ωB97M-V//r2SCAN+rVV10 run on methyl-terminated amorphous SiO₂ with residual OH (2.8 Si-CH₃ and 1.4 OH per nm²), a model of SiOCH, reaction OH* + MeSH → SMe* + H2O (MeSH = methanethiol), slab cell with a surface area of 1.45 nm² (remark: r2SCAN+rVV10 missed its lab check on barriers; one patch of a glass that a learned potential made; the slab may have a lower form) finished: activation energy Ea referenced to the adsorbed state = 1.75 eV, ETS − E(separated reactants) = 1.21 eV
HSE06-D3(BJ)//r2SCAN+rVV10 run on clean p(2×2)-reconstructed Si(100) surface with asymmetric dimers, reaction SiCl4 → SiCl3* + Cl*, slab cell with a surface area of 1.18 nm² (remark: r2SCAN+rVV10 missed its lab check on barriers; a lower path may exist; the path was followed in a higher electronic state) finished: activation energy Ea referenced to the adsorbed state = 0.34 eV, ETS − E(separated reactants) = -0.28 eV
HSE06-D3(BJ)//r2SCAN+rVV10 with a ωB97M-V cluster correction run on (OH + H)/Si₀.₅Ge₀.₅(100) (one Si–OH and one Ge–H per dimer, alternate sides of the row), etch step (*Ge)(*GeH)(*Si)Si(OH) + H2O(g) → (*GeH)(*Si)Si(OH)2 + *GeH (H2O breaking the Si-Ge back bond), Si site, nearest neighbors before the step: O 1.66 Å, Si 2.36 Å, Ge 2.39 Å, Ge 2.47 Å, bond broken: 2.39 Å, cell area: 1.22 nm² (remark: r2SCAN+rVV10 missed its lab check on barriers; one random arrangement of the alloy) finished: forward barrier from the adsorbed state = 1.60 eV, relative TS energy (separated reactants = 0) = 0.97 eV, backward activation energy Ea,b = 1.27 eV
optB88-vdW//r2SCAN+rVV10 run on a-Si₃N₄ surface bearing 4.3 NH₂ groups and 4.3 NH groups per nm², reaction NH2* + tBuCOOH → O2CtBu* + NH3 (tBuCOOH = pivalic acid), slab cell with a surface area of 1.16 nm² (remark: r2SCAN+rVV10 missed its lab check on barriers; its edge-sharing tetrahedra may be unusually reactive; one patch of a glass that a learned potential made; the slab has a lower form) finished: activation energy Ea referenced to the adsorbed state = 0.74 eV, ETS − E(separated reactants) = -0.40 eV